Calculated properties

* gas-phase ion-pair formation e⁻ + GaMe(O2CH) → Ga(O2CH)⁺ + CH3⁻ + e⁻: B2GP-PLYP-D3(BJ)//ωB97X-D3(BJ) (remark: not checked against measurements) thermochemical reaction threshold ΔE(0 K) 10.34 eV